DFT results

r²SCAN+rVV10 run on triclinic ScTeSe in No. 2 finished: magnetic moment per atom = 0.0 μB per atom